{"formula": "Tl2InBiBr6", "sg": "R3, #146", "xc": "HISS", "computed max. energy gap near EF [eV]": 2.288, "computed occupied-unoccupied gap [eV]": 2.288}
{"formula": "double perovskite MgLa2GeO6", "xc": "BLYP", "computed max. energy gap near EF [eV]": 4.377, "computed occupied-unoccupied gap [eV]": 4.377}